Simulation summary

Within HSE06 hybrid DFT, tetragonal zircon BiVO4 (-0.8% axial strain in the [100] direction) is found to have a c-axis length of 6.424 Å, a crystal density of 6.311 g/cm³, a ⟨dNN⟩ of 1.813 Å, a shortest bond length from V to its first coordination sphere of 1.700 Å, a maximum first-shell bond length around vanadium of 1.701 Å and an average transverse strain of 0.167 %. When unstrained BiVO4 (dreyerite, I41/amd) is measured, the density is 6.25 g/cm³ (X-ray). When unstrained BiVO4 (dreyerite, zircon type, I41/amd) is measured, a = 7.303, c = 6.458 Å.
Within r2SCAN meta-GGA, Ti3Pt4 (I4/mmm, no. 139) (-1.6% axial strain in the [100] direction) is found to have a c-axis length of 19.96 Å, a crystal density of 13.81 g/cm³, a ⟨dNN⟩ of 2.633 Å, a shortest bond length from Ti to its first coordination sphere of 2.575 Å, a maximum first-shell bond length around titanium of 3.382 Å and an average transverse strain of 0.674 %.
Within r2SCAN meta-GGA, Ca3S2Se (P-3m1, no. 164) ((10-10) in-plane biaxial strain of -2.4%) is found to have a c-axis length of 9.782 Å, a crystal density of 3.116 g/cm³, a ⟨dNN⟩ of 2.836 Å, a shortest bond length from Se to its first coordination sphere of 2.896 Å, a maximum first-shell bond length around selenium of 2.926 Å and an out-of-plane strain normal to (10-10) of 1.522 %.
Within r²SCAN+rVV10, ordered Sn0.5Ge0.5O (P4/nmm, no. 129) (+1% axial strain in the [100] direction) is found to have a c-axis length of 9.097 Å, a crystal density of 6.026 g/cm³, a ⟨dNN⟩ of 2.129 Å, a shortest bond length from Sn to its first coordination sphere of 2.184 Å, a maximum first-shell bond length around tin of 2.194 Å and an average transverse strain of -0.463 %.
NaScPb2O6 (R3, no. 146) ((10-10) in-plane biaxial strain of +0.5%) was studied in r2SCAN meta-GGA, where its c-axis length equals 14.82 Å, its crystal density equals 7.190 g/cm³, its ⟨dNN⟩ equals 2.133 Å, its shortest bond length from Pb to its first coordination sphere equals 2.125 Å, its maximum first-shell bond length around lead equals 2.287 Å and its out-of-plane strain normal to (10-10) equals -0.428 %.
Within r2SCAN meta-GGA, ScPt2Zn (I4/mmm) (-2.25% uniaxial strain along [100]) is found to have a c-axis length of 7.479 Å, a crystal density of 13.36 g/cm³, a ⟨dNN⟩ of 2.736 Å, a shortest bond length from Zn to its first coordination sphere of 2.730 Å, a maximum first-shell bond length around zinc of 2.885 Å and an average transverse strain of 0.897 %.
4Hb-TaS2 (P63/mmc, no. 194) ((11-20) in-plane biaxial strain of -2.25%) was studied in r²SCAN+D3(BJ), where its c-axis length equals 23.23 Å, its crystal density equals 7.351 g/cm³, its ⟨dNN⟩ equals 2.445 Å, its shortest bond length from S to its first coordination sphere equals 2.443 Å, its maximum first-shell bond length around sulfur equals 2.467 Å and its out-of-plane strain normal to (11-20) equals 0.849 %. Experimentally, unstrained TaS2 (4Hb, P63/mmc) has a = 3.332, c = 23.62 Å. Experimentally, unstrained TaS2 (hexagonal) has a density of 6.86 g/cm³ (298 K).
Within r2SCAN meta-GGA, Ca2NI (P63/mmc, no. 194) ((10-10) in-plane biaxial strain of +2%) is found to have a c-axis length of 14.80 Å, a crystal density of 3.916 g/cm³, a ⟨dNN⟩ of 2.687 Å, a shortest bond length from Ca to its first coordination sphere of 2.474 Å, a maximum first-shell bond length around calcium of 2.536 Å and an out-of-plane strain normal to (10-10) of -0.961 %.
Within r2SCAN meta-GGA, BaSb2Al2O7 (R32) (-2.4% uniaxial strain along [11-20]) is found to have a c-axis length of 24.16 Å, a crystal density of 4.430 g/cm³, a ⟨dNN⟩ of 1.867 Å, a shortest bond length from Al to its first coordination sphere of 1.717 Å, a maximum first-shell bond length around aluminum of 1.768 Å and an average transverse strain of 0.785 %.
CaMnRhP2 (I-4m2, no. 119) (+1% axial strain in the [100] direction) was studied in r2SCAN meta-GGA, where its c-axis length equals 9.825 Å, its crystal density equals 5.577 g/cm³, its ⟨dNN⟩ equals 2.443 Å, its shortest bond length from Mn to its first coordination sphere equals 2.277 Å, its maximum first-shell bond length around manganese equals 2.296 Å and its average transverse strain equals -0.325 %.
rhombohedral double perovskite Ba2BiTaO6 ((10-10) in-plane biaxial strain of -2%) was studied in r2SCAN meta-GGA, where its c-axis length equals 14.42 Å, its crystal density equals 8.177 g/cm³, its ⟨dNN⟩ equals 2.168 Å, its shortest bond length from O to its first coordination sphere equals 1.984 Å, its maximum first-shell bond length around oxygen equals 1.996 Å and its out-of-plane strain normal to (10-10) equals 1.937 %.
Within r2SCAN meta-GGA, Na2SnGeCl6 (R3, no. 146) (-0.5% axial strain in the [1-100] direction) (remark: doubtful: two programs disagree under PBEsol) is found to have a c-axis length of 19.69 Å.
Within r2SCAN meta-GGA, Na2ScGaS4 (I-4, no. 82) (remark: doubtful: two programs disagree under PBEsol) is found to have a c-axis length of 9.806 Å.
Within r2SCAN meta-GGA, Rh4Bi4Se3S (R3, no. 146) (+1.6% axial strain in the [11-20] direction) is found to have a c-axis length of 10.92 Å, a crystal density of 9.985 g/cm³, a ⟨dNN⟩ of 2.582 Å, a shortest bond length from Se to its first coordination sphere of 2.546 Å, a maximum first-shell bond length around selenium of 2.755 Å and an average transverse strain of -0.422 %.
Within r2SCAN meta-GGA, BeNaAgSiSe4 (I-4, no. 82) (-1.6% axial strain in the [110] direction) is found to have a c-axis length of 9.779 Å, a crystal density of 4.384 g/cm³, a ⟨dNN⟩ of 2.364 Å, a shortest bond length from Ag to its first coordination sphere of 2.713 Å, a maximum first-shell bond length around silver of 2.755 Å and an average transverse strain of 0.737 %.
Within r2SCAN meta-GGA, Sr2ZnTe2F2 (P-4m2, no. 115) ((100) in-plane biaxial strain of +3.6%) is found to have a c-axis length of 9.677 Å, a crystal density of 5.002 g/cm³, a ⟨dNN⟩ of 2.583 Å, a shortest bond length from Te to its first coordination sphere of 2.682 Å, a maximum first-shell bond length around tellurium of 2.732 Å and an out-of-plane strain normal to (100) of -1.750 %.
Within r²SCAN+D3(BJ), trigonal Se (P3121) (-0.8% biaxial strain in the (11-20) plane) is found to have a c-axis length of 4.981 Å, a crystal density of 4.883 g/cm³, a ⟨dNN⟩ of 2.380 Å, a shortest bond length from Se to its first coordination sphere of 2.380 Å, a maximum first-shell bond length around selenium of 2.382 Å and an out-of-plane strain normal to (11-20) of 1.065 %. As measured, unstrained Se (P3121) has a density of 4.82 g/cm³ (298 K). As measured, unstrained Se (metallic, hexagonal A8, P3121) has a = 4.364, c = 4.959 Å (298 K).
Within r2SCAN meta-GGA, Y2BiO2 (I4/mmm, no. 139) (+3% axial strain in the [100] direction) is found to have a c-axis length of 13.44 Å, a ⟨dNN⟩ of 2.481 Å and a maximum first-shell bond length around yttrium of 2.254 Å. In experiments on unstrained Y2BiO2 (ThCr2Si2 type, I4/mmm), a = 3.873, c = 13.264 Å (polycrystal, nominal O content x = 1.6, excess interstitial O, powder XRD Rietveld).
Within r2SCAN meta-GGA, TiAl3-type TaNi3 ((100) in-plane biaxial strain of +1.2%) is found to have a c-axis length of 7.503 Å, a crystal density of 12.23 g/cm³, a ⟨dNN⟩ of 2.542 Å, a shortest bond length from Ni to its first coordination sphere of 2.542 Å, a maximum first-shell bond length around nickel of 2.615 Å and an out-of-plane strain normal to (100) of -1.442 %. As measured, unstrained TaNi3 (D022, I4/mmm) has a = 3.627, c = 7.455 Å.
Within HSE06 hybrid DFT, Cs2ThBr5I (I4mm, no. 107) (-0.8% axial strain in the [100] direction) is found to have a c-axis length of 11.81 Å, a crystal density of 4.303 g/cm³, a ⟨dNN⟩ of 3.133 Å, a shortest bond length from Cs to its first coordination sphere of 4.074 Å, a maximum first-shell bond length around cesium of 4.175 Å and an average transverse strain of 0.278 %.
Au2AsPO8 (C2, no. 5) was studied in r2SCAN meta-GGA, where its c-axis length equals 7.820 Å, its crystal density equals 5.898 g/cm³ and its conventional-cell β equals 96.90 °.
HfTiSi2S8 (I-4m2, no. 119) (-1.5% axial strain in the [100] direction) was studied in r2SCAN meta-GGA, where its c-axis length equals 7.360 Å, its crystal density equals 3.739 g/cm³, its ⟨dNN⟩ equals 2.185 Å, its shortest bond length from Ti to its first coordination sphere equals 2.531 Å, its maximum first-shell bond length around titanium equals 2.611 Å and its average transverse strain equals 0.276 %.
ordered Ge0.125Si0.875 (P3m1, no. 156) ((10-10) in-plane biaxial strain of -1.5%) was studied in r2SCAN meta-GGA, where its c-axis length equals 12.53 Å, its crystal density equals 2.805 g/cm³, its ⟨dNN⟩ equals 2.340 Å, its shortest bond length from Ge to its first coordination sphere equals 2.355 Å, its maximum first-shell bond length around germanium equals 2.383 Å and its out-of-plane strain normal to (10-10) equals 0.678 %.
NiAs-type ScTe (P63/mmc) (-1% uniaxial strain along [1-100]) was studied in r2SCAN meta-GGA, where its c-axis length equals 6.958 Å, its crystal density equals 5.612 g/cm³, its ⟨dNN⟩ equals 2.941 Å, its shortest bond length from Sc to its first coordination sphere equals 2.941 Å, its maximum first-shell bond length around scandium equals 2.947 Å and its average transverse strain equals 0.273 %. Experiment gives unstrained ScTe (NiAs type, P63/mmc) a = 4.12, c = 6.748 Å. Experiment gives unstrained ScTe (hexagonal, P63/mmc) a density of 5.65 g/cm³ (298 K).
Within r2SCAN meta-GGA, SrAg2Ga (R-3m, no. 166) (+0.8% axial strain in the [1-100] direction) is found to have a c-axis length of 16.04 Å, a crystal density of 6.327 g/cm³, a ⟨dNN⟩ of 2.823 Å, a shortest bond length from Ga to its first coordination sphere of 2.698 Å, a maximum first-shell bond length around gallium of 2.722 Å and an average transverse strain of -0.236 %.
Ga5N3As2 (R3m, no. 160) ((10-10) in-plane biaxial strain of +1%) was studied in r2SCAN meta-GGA, where its c-axis length equals 44.20 Å, its crystal density equals 5.734 g/cm³, its ⟨dNN⟩ equals 2.074 Å, its shortest bond length from N to its first coordination sphere equals 1.940 Å, its maximum first-shell bond length around nitrogen equals 2.113 Å and its out-of-plane strain normal to (10-10) equals -0.781 %.